First-principles data

Within harmonic transition-state theory on RPBE//rev-vdW-DF2, the dissociation of adsorbed CCO into adsorbed C2 and O on Ru(10-11) is found to have a log10 of the forward rate constant in s⁻¹ (200 °C) of -7.0, a log10 of the forward rate constant in s⁻¹ (300 °C) of -3.7, a log10 of the forward rate constant in s⁻¹ (400 °C) of -1.4 and a log10 of the backward rate constant in s⁻¹ (300 °C, per site at unit coverages) of -1.6.